Calculations on interstitial C at the asymmetric 70° grain boundary (10 -6 -4 1)/(8 -6 -2 -9) in hcp Ru (site ranked 3 of 94 from the most stable by a learned potential, 0.99 solute atoms per nm²) with r2SCAN yield a shortest C-Ru distance of 1.96 Å, a Bader charge of the C solute of -0.79 e and a Voronoi volume of the C solute of 10.2 Å³.